Simulation summary

tetragonal CrBr₂(0 0 1) slab in P4₂/mnm, tetragonal, film 9.4 angstroms in thickness by DFT (r2SCAN) => surface energy 0.6 J/m²
FeCoNiAl in F-43m, Ru substituting for Co, 1 in 8 by HSE12s => density of states within about 0.4 eV of the Fermi level 0.100 states/eV per atom, spin polarisation near the Fermi level 89.93 %, largest spin moment on one atom 3.654 μB
hexagonal GaScMg in P6₃/mmc, hexagonal, neutral gallium-site vacancy (V_Ga), supercell size: 36 atoms, reference: pure elements by hybrid DFT (HSE06) (remark: doubtful: it includes the strain energy of another functional's geometry) => formation energy 2.4 eV
tetragonal SnMgCs₂Te₄(1 0 0) slab in I4̄2m, tetragonal, film 13.6 angstroms in thickness by DFT (r2SCAN) => calculated smallest direct gap 1.714 eV